Calculated properties

## (101) surface of α-cristobalite SiO$_{2}$ with 4.9 Q³ silanols per nm², reaction O-GeH3* + NH3 → O-GeH2(NH2)* + H2 (co-reactant's ligand exchange; following O-H* + Ge2H6 → O-GeH3* + GeH4; the grafted Ge is bonded to one O of the surface; GeH3 = germyl), 1.63 nm² cell
HSE06-D3(BJ)//r2SCAN+rVV10 with a CCSD(T) cluster correction results
remark: r2SCAN+rVV10 missed its lab check on barriers
activation energy from the adsorbed state: 1.98 eV
TS energy relative to isolated reactants: 1.35 eV
back-reaction barrier from the surface-bound products: 1.73 eV